Computed values

When Na2Fe2Se3S in C2 is calculated with r²SCAN+rVV10, the atomic volume is 24.9 Å³/atom. When RhLi2K in No. 225 is calculated with r²SCANh, the E_form is 0.35 eV atom⁻¹. We ran HSE06 on Zn2CuCa2Sb3 in No. 186 and found that its magnetic moment per atom is 0.00 μB per atom. We ran r²SCANh on AlCd2CuSe4 in No. 121 and found that its atomic volume is 24.9 Å³/atom. We ran r2SCAN on Na2YCo3O8 in R-3m and found that its atomic volume is 11.2 Å³/atom. We ran HSE06 on CrTeBr in No. 156 and found that its calculated min. direct gap is 2.23 eV. We ran PBE on ZrIn2F6 in No. 58 and found that its ρ_calc is 2.94 g/cm3, its energy relative to the most stable decomposition products is -24 meV atom⁻¹ and its E_coh per atom is 4.83 eV atom⁻¹. We ran PBE on calcium disilicide in No. 141 and found that its magnetic moment per atom is 0.00 μB per atom.